First-principles data

Calculations on an added P atom (bonded to 1 Si at 2.33 Å and 2 Ge at 2.35 Å; 0.5 Å into the Si0.75Ge0.25 from the Si0.75Ge0.25/SiO2 interface at the channel's lower face) at a Si dangling bond (backed by two Ge and one Si) with P in place of the Si (charge 0; 0.5 Å into the Si0.75Ge0.25 from the Si0.75Ge0.25/SiO2 interface at the channel's lower face) in a stack of HfO2/SiO2 on Si0.75Ge0.25(001) strained to Si with r2SCAN ΔSCF on HSE06 geometries (remark: atoms' shifts narrowly missed their lab check; one small model of the interface; the alloy is an ordered stand-in) yield a phosphorus 2p3/2 core-electron binding energy (ref. Si$_{0.75}$Ge$_{0.25}$ VBM, single-line experimental calibration) of 128.59 eV. Calculations on a surface P atom (bonded to In, and to F and Cl of the adsorbate; 1.8 Å above the adsorbate-free surface's top heavy atom) beside reacted ClF3 (split into Cl (on In and P), 2 × F (on In) and F (on P)) on pristine InP (110) facet (adsorption density 0.68 nm⁻²) with r2SCAN ΔSCF on r2SCAN+rVV10 geometries (remark: its lab check passed, but had no case like this; other products may be lower; less sure, as electrons probably drifted into a level that the hole pulls down) yield a P 2p3/2 core-level binding energy (CLBE, from the surface's pre-adsorption vacuum level, aligned to one measured peak) of 136.57 eV, a P 2p3/2 binding energy shift relative to the substrate peak of 3.25 eV and a relaxation contribution to the P 2p3/2 chemical shift with respect to the substrate peak of 0.97 eV.